pristine W(110), reaction Mo(NtBu)2(NMe2)2 → Mo(NtBu)2(NMe2)* + NMe2* (Mo(NtBu)2(NMe2)2 = bis(tert-butylimido)bis(dimethylamido)molybdenum) at a full inhibitor layer of aniline (bound by aniline → C6H6N* + ½ H2; 2.0 per nm²), less one molecule per cell,, 1.48 nm² cell by r2SCAN+rVV10 (remark: not checked against measurements) -> ETS relative to the separated reactants -2.11 eV, barrier height measured from the adsorbed state 0.45 eV, shift of the transition-state energy by the inhibitor, inhibited less uninhibited surface, each at its best site 3.33 eV, energy of the adsorbed products relative to the separated reactants -3.29 eV
amorphous Al₂O₃ with 7.2 OH/nm², reaction [C8H17S]* + Mo(CO)6 → [C8H17S]Mo(CO)5* + CO at a full inhibitor layer of 1-octanethiol (bound by OctSH + OH* → C8H17S* + H2O; 4.5 per nm²), 1.11 nm² cell by optB88-vdW//r2SCAN+rVV10 (remark: not checked against measurements; a higher saddle may lie on the way; an unconfirmed saddle; one patch of a glass that a learned potential made; the slab has a lower form) -> ETS relative to the separated reactants 1.94 eV, barrier height measured from the adsorbed state 2.56 eV